DFT results

formula, space group, system, theory, remark, result
HfZrO4, Cmmm, "interstitial Mn, in the growth that favours it most, with chemical potentials relative to the elements of 0 eV for Mn", r2SCAN with HSE06 band edges, a lower state may be missing; an unsure finite-size correction; not checked against measurements, defect formation energy of the +4 charge state for EF at the valence band edge -9.73 eV
interstitial Ga in amorphous Ni55W45, -, "initial guess: largest voids, structure relaxed, mean across sites", RPBE on r2SCAN geometries, not checked against measurements; a learned potential made the glass, solution energy with respect to elemental bulk Ga -0.23 eV
amorphous In-Ga-Zn oxide (In:Ga:Zn = 3:1:2), -, "H atom (neighbours In at 2.09 Å (which has 5 O), In at 2.14 Å (5 O), In at 2.28 Å (5 O); nearest O at 2.62 and 2.63 Å) at an O vacancy holding two H (charge 0; as two H on metals; the missing O was bonded to 4 In; nearest metals In at 2.1 Å, In at 2.2 Å, In at 2.5 Å, In at 2.5 Å and Ga at 3.6 Å)", DFT-r2SCAN, "such values missed their lab check, which had only other elements; a learned potential made the glass", ²H quadrupolar coupling constant (C_Q) 0.024 MHz; asymmetry ηQ of the quadrupole coupling tensor 0.61
tetragonal Zn2SnO4, P4_122, "substitutional As impurity at the O site, 8d site, nearest neighbors 3 Zn + 1 Sn, mean bond length 2.04 Å", r2SCAN with HSE06 band edges, a lower state may be missing; this method missed its lab check on levels, "zero-phonon line for hole capture in charge state -1 2.98 eV; relaxation energy for hole capture in charge state -1 0.65 eV; ⟨ħω⟩ (h⁺ capture, initial q = -1) 52 meV; S (Huang–Rhys, lower bound) for h⁺ capture at q = -1 12.4; classical NMP hole-capture barrier (initial charge state -1) 2.09 eV; emission linewidth at room temperature for hole capture by the -1 charge state 0.50 eV"
acid dissociation [Mg(HSO4)(H2O)5]⁺ ⇌ [Mg(SO4)(H2O)5] + H⁺ in water, -, "ligand, in any protonation state: sulfate", PBE0-D3(BJ)/SMD//B3LYP-D4 with 12 explicit outer waters, the same calculation in ωB97M-V/SMD missed its lab check; the method's mean absolute error on like measurements is 2.2 log units, pK_a at 25 °C -0.3
reaction of SiClI(CH3)2 with HI to form SiClI2CH3 and CH4 in the gas phase, -, -, PBE0-D3(BJ)//ωB97X-D3(BJ), -, ΔH_rxn at 298 K -69.5 kJ mol⁻¹
cubic diamond (C), -, "O substitutional next to an Al substitutional, charge 0, spin 1/2, about Cs symmetry, nucleus: O with 2 C at 1.45 Å and 1 Al at 1.71 Å, part of the defect, 2.09 Å from the atom with the most spin", DFT-HSE06, -, Np↑ − Np↓ in the atom's PAW sphere 0.056 electrons
normal As–As bond in the vicinity of the GaAs(001)/Al2O3 interface (GaAs with As termination), -, "1.5 Å into the GaAs from interface 2, the lower As-terminated (001) face of GaAs against Al2O3, total charge +1, reaction: among the atoms of As-H-As, a step that breaks As-H, As-As and O-Al and forms As-As, As-Al and O-H", HISS + transition-state theory with a kT/h prefactor, "one path at one site in one model; a more direct path may be much lower; an end point may not be fully relaxed; more than one step, with one saddle converged; not checked against measurements", "log10(k_forward [s⁻¹]), ZPE included, at 125 °C -21.4; log10(k_forward [s⁻¹]), ZPE included, at 400 °C -7.1"